First-principles data

MnCo7 (space group P4/mmm, #123), under biaxial strain of +1.2% in the (001) plane by GGA-PBEsol -> DOS near EF (about ±0.2 eV) 1.464 states/eV per atom, spin polarization ratio near the Fermi energy -23.23 %, largest atomic spin magnetic moment 1.720 Bohr magnetons, strain energy 2.629 meV atom⁻¹, average in-plane normal stress (+ tensile, − compressive) 3.547 GPa
Ti3Fe5 (space group Im-3m), -3% biaxial strain in the (001) plane, other dimensions held by GGA-PBEsol -> DOS near EF (about ±0.2 eV) 0.620 states/eV per atom, spin polarization ratio near the Fermi energy 46.30 %, largest atomic spin magnetic moment 2.292 Bohr magnetons, average in-plane normal stress (+ tensile, − compressive) -17.04 GPa